Calculated properties

crystal  symmetry  system  theory  remark  result
SrPdAgSi2  I-4m2  Zr substituting for Sr, 1 in 5  MGGAC  -  electronic density of states near the Fermi level (within about 0.4 eV) 0.364 states/eV per atom
Ni6AgIn4Bi  Imm2, orthorhombic  Au_Ni center (site 1 of 2), on 1 of 18 sublattice sites  vdW-DF3-opt1  -  electronic density of states near the Fermi level (within about 0.4 eV) 0.544 states/eV per atom
TiTaV2O6  R3  -  r²SCAN+rVV10  doubtful: the average over energy may be far from the value at the Fermi level itself, and can even change the other way  electronic density of states near the Fermi level (within about 0.4 eV) 0.353 states/eV per atom
ordered Mg0.5Zn2.5BN3  I4/mmm, tetragonal  -  LDA  -  electronic density of states near the Fermi level (within about 0.4 eV) 0.050 states/eV per atom
Au14AgAl  P4/mmm, tetragonal  V_Au[0] center (site 4 of 5), supercell size: 32 atoms  HSE06  -  electronic density of states near the Fermi level (within about 0.4 eV) 0.238 states/eV per atom
Mg6Rh2Pd  P-3m1, trigonal  Sn_Mg center (next to 3 Mg, 1 Pd and 3 Rh), on 1 of 24 sublattice sites  HSE06  -  electronic density of states near the Fermi level (within about 0.4 eV) 0.278 states/eV per atom
Ca2CuO3  Immm, orthorhombic  Mg_Ca center, on 1 of 10 sublattice sites  r2SCAN  -  electronic density of states near the Fermi level (within about 0.4 eV) 0.127 states/eV per atom
Ta4AlB10  P6/mmm, hexagonal  Nb_Ta center (site 1 of 2), 8.33% Nb doping  PBEsol  -  electronic density of states near the Fermi level (within about 0.4 eV) 0.251 states/eV per atom
VNi5In  P4/mmm, tetragonal  In_V[0] center, supercell size: 28 atoms  r2SCAN  -  electronic density of states near the Fermi level (within about 0.4 eV) 0.576 states/eV per atom
Ba2Pd4Zn3Ga  P-4m2, tetragonal  Ga_i[0] center, supercell size: 30 atoms  SG4  -  electronic density of states near the Fermi level (within about 0.4 eV) 0.464 states/eV per atom
CeZnPO  R-3m, rhombohedral  V_P[0] center, supercell size: 32 atoms  r2SCAN  -  electronic density of states near the Fermi level (within about 0.4 eV) 0.456 states/eV per atom; spin polarization around the Fermi energy 82.95 %; total spin moment ms of the cell 7.801 Bohr magnetons; highest spin magnetic moment among all atomic sites 0.909 Bohr magnetons
Ba6Zn6Ge3Sn2Si  P-62m  -  BLYP  -  electronic density of states near the Fermi level (within about 0.4 eV) 0.304 states/eV per atom
YPdTl  P31m, trigonal  Pd_Tl[0] center, supercell size: 27 atoms  PBEsol  -  electronic density of states near the Fermi level (within about 0.4 eV) 0.621 states/eV per atom
W3MoCu2Al10  P4/mmm  Ge substituting for Al (next to 6 Al, 2 Cu, 1 Mo and 3 W), 1 in 20  PBEsol  -  electronic density of states near the Fermi level (within about 0.4 eV) 0.242 states/eV per atom
La4Pd2Sn5  C2/m, monoclinic  -  r²SCAN+SOC  -  electronic density of states near the Fermi level (within about 0.4 eV) 0.468 states/eV per atom
HfZr6C2N5  Imm2  P substituting for N (site 4 of 5), 1 in 10  HSEsol  -  electronic density of states near the Fermi level (within about 0.4 eV) 0.235 states/eV per atom
Ba3Sr3Ir3AlGa2  Cm, monoclinic  -  SG4  -  electronic density of states near the Fermi level (within about 0.4 eV) 0.830 states/eV per atom; mixing energy relative to BaSrIrGa and BaSrIrAl in the R3m structure -1.084 meV atom⁻¹
Zr2Si  I4/mcm, tetragonal  Re_Si center, 12.5% Re doping  r2SCAN  -  electronic density of states near the Fermi level (within about 0.4 eV) 0.719 states/eV per atom
CaCu5-type SrPt5  -  -  HSE06  -  electronic density of states near the Fermi level (within about 0.4 eV) 0.512 states/eV per atom
BaPtBiO6  P312, trigonal  V_O[0] center, supercell size: 27 atoms  OFR2  -  electronic density of states near the Fermi level (within about 0.4 eV) 0.524 states/eV per atom
NbW3Mo2  P4/mmm, tetragonal  Mn_W center (next to 8 W), on 1 of 12 sublattice sites  PBEsol  -  electronic density of states near the Fermi level (within about 0.4 eV) 0.565 states/eV per atom; spin polarization around the Fermi energy 9.14 %; total spin moment ms of the cell 0.824 Bohr magnetons; highest spin magnetic moment among all atomic sites 1.043 Bohr magnetons
Ba2Mg2Ga  P-1  Al substituting for Ga, 1 in 6  HSE06  -  electronic density of states near the Fermi level (within about 0.4 eV) 0.547 states/eV per atom
BiSbAs2  Pm, monoclinic  -  r²SCAN+SOC  -  electronic density of states near the Fermi level (within about 0.4 eV) 0.146 states/eV per atom
Ta3NbMoS10  Cm, monoclinic  P_S center (site 7 of 10), on 1 of 30 sublattice sites  HSE06+D3(BJ)  doubtful: the average over energy may be far from the value at the Fermi level itself, and can even change the other way  electronic density of states near the Fermi level (within about 0.4 eV) 0.423 states/eV per atom
Pt3SeTe5  P31m, trigonal  Te_Pt[0] center, supercell size: 27 atoms  HSE06  -  electronic density of states near the Fermi level (within about 0.4 eV) 0.281 states/eV per atom
Ti7TaC4  R3m, rhombohedral  W_Ta center, on 1 of 4 sublattice sites  HSE06  -  electronic density of states near the Fermi level (within about 0.4 eV) 0.402 states/eV per atom
Mg6TlIn3Ga6  C2, monoclinic  -  r2SCAN  -  electronic density of states near the Fermi level (within about 0.4 eV) 0.359 states/eV per atom
Sc2Fe3Ir  P6_3/mmc, hexagonal  Cr_Fe center, on 1 of 18 sublattice sites  r²SCAN+rVV10  doubtful: the run may have ended in a false, metastable or unconverged electronic or spin state  electronic density of states near the Fermi level (within about 0.4 eV) 0.859 states/eV per atom; spin polarization around the Fermi energy 1.42 %; total spin moment ms of the cell 1.262 Bohr magnetons; highest spin magnetic moment among all atomic sites 2.784 Bohr magnetons
Ba2Pt3PdGa4  C222, orthorhombic  Ge_Ga center (site 3 of 3), on 1 of 12 sublattice sites  HSE06  -  electronic density of states near the Fermi level (within about 0.4 eV) 0.425 states/eV per atom
Zr2Ni4GaSb  P-3m1, trigonal  V_Sb[0] center, supercell size: 32 atoms  MS1  -  electronic density of states near the Fermi level (within about 0.4 eV) 0.552 states/eV per atom
TiCo2Pt  P4/mmm, tetragonal  V_Ti[0] center, supercell size: 32 atoms  SOGGA  -  electronic density of states near the Fermi level (within about 0.4 eV) 1.091 states/eV per atom; spin polarization around the Fermi energy -52.99 %; total spin moment ms of the cell 16.32 Bohr magnetons; highest spin magnetic moment among all atomic sites 1.305 Bohr magnetons
Hf7C3  R-3m, rhombohedral  Ta_Hf center (site 4 of 4), on 1 of 28 sublattice sites  MS0  -  electronic density of states near the Fermi level (within about 0.4 eV) 0.571 states/eV per atom